DFT results

[r2SCAN] Ti2RuCoSi2 [No. 31]: a = 3.815 Å, b-axis lattice constant = 6.129 Å, lattice parameter c = 7.011 Å, calculated density = 6.320 g/cc, average nearest-neighbour interatomic distance = 2.432 Å, shortest interatomic distance = 2.323 Å
[PBEsol] Mg3Zn3Ga2 [Cmcm]: formation energy from the elements = -0.1 eV atom⁻¹
[HSE06+D3] Pt2S3Se [P21/m], sheet, 1 layer: calculated energy gap = 2.3 eV
[HSE06] Ti10CuSb5 [No. 5], neutral interstitial H (H_i), 32-site supercell, all Δμ = 0 relative to the elemental phases (remark: doubtful: it includes the strain energy of another functional's geometry): formation energy = -0.4 eV
[MACE-MPA-0 (machine-learned potential)] CaRuNiGa2 [No. 119]: formation energy from the elements = -0.4 eV atom⁻¹
[PET-OMAD-S (machine-learned potential)] YScSe2 [P-3m1], neutral Se vacancy, 36-atom cell, from the pure elements: formation energy = 4.4 eV
[HSE06] Eu2O2S(11-20) surface [No. 164], film thickness 5.8 Å: net magnetization = 2.4 μB/atom
[HSE06] Al3P2Sb [No. 119], substitutional Si on the Al site (Si_Al) (next to 2 P and 2 Sb), 1 out of 15 (remark: doubtful: it includes the strain energy of another functional's geometry): ΔE_sub = 2.0 eV